Simulation summary

At the r²SCAN level, the (10-10) surface of TiMoN2 (P63/mmc) shows a WF of 3.68 eV.
According to G₀W₀@r²SCAN, Sc2SbTe (P63/mmc) has a G0W0 quasiparticle lifetime of electrons 2 eV above the Fermi level of 2.2 fs, a single-shot GW inelastic MFP of excited electrons at 2 eV of 0.4 nm, a single-shot GW inelastic MFP of excited electrons at 5 eV of 0.7 nm, a G0W0 hole lifetime at 2 eV of 10.9 fs and a hot-hole inelastic mean free path λh at 2 eV from one-shot GW of 4.0 nm.
At the r²SCAN+rVV10 level, KCsS (No. 216) shows a hole effective mass in the lightest direction of 2.03 m0, a highest hole effective mass in any crystal direction of 2.03 m0, a DOS effective mass md* for holes of 20.03 m0, an energy separation between the highest and second-highest valence bands at the VBM k-point of 0.00 eV, a smallest energy separation to the next band among states near the valence band maximum of 0.00 eV and a depth of the highest opposite-spin valence state below the valence band maximum of 0.00 eV.
At the r²SCAN with the gap of HSE06, with independent particles level, TlSbO2 (I-4) shows an imaginary part of the film's refractive index at 248 nm of 1.42 and a film RI at 248 nm of 2.67.
At the r²SCAN+rVV10, averaged at 300 K level, In2Zn3F8 (No. 12) shows a direction-averaged hole mass of 1.67 m0.
At the Boltzmann equation in PET-OMat, on a structure that the potential relaxed and DFT didn't level, FeOF (P-6m2) (temperature: 300, grain: 50) shows a mean LTC at 300 K (phonon Boltzmann equation, machine-learned force field) of 15.23 W/m·K, a phonon thermal conductivity in the direction of highest conductivity at 300 K from Boltzmann transport calculations with an ML potential of 22.74 W/m·K, a smallest eigenvalue of κ_lat (ML potential, phonon BTE, T = 300 K) of 11.48 W/m·K, a ratio of maximum to minimum directional lattice thermal conductivity at 300 K from the Boltzmann transport equation with a machine learning interatomic potential of 1.98, an isotopically pure mean κL at 300 K (MLIP, BTE) of 15.26 W/m·K and an average fractional linewidth Γ/ω at T = 300 K from the phonon BTE with an ML potential of 2.72 %.
At the r²SCAN+rVV10 level, Os9Sc27C34 (No. 8) shows a net magnetic moment μ of 0.00 μB/atom.
At the r²SCAN, for the best-conducting or the mean polarisation level, ordered NiAlGe0.5Si0.5 (No. 62) (remark: above a zero of ε1 at 1.94 eV that is too damped to count) shows a lowest plasmon energy for the most conductive or the average polarisation of 18.13 eV.